Computed values

Crystal & Space group & System & Method & Remark & Result & experiment \\
\hline
rhombohedral BiFeO3 & R3c & - & PBEsol & - & computed bandgap energy 1.09 eV & - \\
WS2 & P63/mmc & -1.5% uniaxial strain along [1-100] & GFN1-xTB (tight binding) & - & computed lowest direct bandgap 2.168 eV & unstrained WS2 (P63/mmc): smallest direct gap = 2.0 eV (300 K, A exciton transition energy, exciton binding not added) \\
InGaAsSb & Pmm2, No. 25 & uniaxial strain ε = -2.4% along [100] & PBE & - & cell volume per atom 29.4 A^3/atom & - \\
Pb$_3$HfTi$_2$O$_9$ & P4mm, No. 99 & - & SevenNet-l3i5 (machine-learned potential) & doubtful: it relaxed to a cell whose proportions differ from the given one's by over 8% & cell volume per atom 14.2 A^3/atom & - \\
Cs$_2$CdPbBr$_6$ & Fm$\bar{3}$m, No. 225 & biaxial ε$_∥$ = +2%, (001) plane & PBE+D3(BJ) & - & harmonic average of the effective mass of holes over crystal directions 0.533 m₀; energy relative to the unstrained structure 4.705 meV per atom; direction-averaged in-plane stress σ$_{ip}$ (positive for tension) 0.947 GPa & - \\
La$_2$Pd$_3$IrSn$_4$ & P4mm, No. 99 & - & PBE & - & computed bandgap energy 0.00 eV & - \\
SnSiO$_4$ & C2, No. 5 & - & HSE06 & - & computed lowest direct bandgap 4.907 eV & - \\
GeHf$_5$N$_8$ & R$\bar{3}$m, No. 166 & - & PBEsol & - & mass density 10.18 g/cc; mean NN distance 2.076 Å; unit cell dimension a 6.357 Å; c lattice constant 15.06 Å; mean first-shell distance ⟨R⟩ for the Hf site 2.134 Å & - \\
PtNi$_3$Si$_4$ & Pm, No. 6 & at a pressure of 5 GPa & PBEsol & - & average DOS within approximately ±0.2 eV of the Fermi level 0.285 states/eV per atom & - \\
CaMgNCl & I$\bar{4}$m2, No. 119 & - & WC & - & computed bandgap energy 1.36 eV & - \\
BaCaNb$_2$O$_6$ & P4/mmm, No. 123 & biaxial ε$_∥$ = -4.5%, (001) plane & PBEsol & - & computed bandgap energy 0.00 eV & - \\
MgPtTiO4 & Imma & - & MACE-MPA-0 (machine-learned potential) & - & cell volume per atom 12.1 A^3/atom & - \\